formula, system, theory, remark, intrinsic-atomic-orbital (IAO) charge of Si (ground state) [e]
Si(001) with an overlayer of SiO2 (model 3), Si atom (bonded to 3 Si at 2.35 to 2.41 Å; 0.0 Å from the defect's centre; 0.9 Å into the Si from the interface) at a Si dangling bond (backed by three Si) (charge 0; spin moment 1 μB; 0.9 Å into the Si from the interface) in a stack, DFT-HSE06, one small model of the interface, -0.02